Computed values

Compound, Space group, Theory, Energy difference ΔE with respect to the C2/m phase [meV per atom]
SiS2, Pa-3, rev-vdW-DF2, 247.6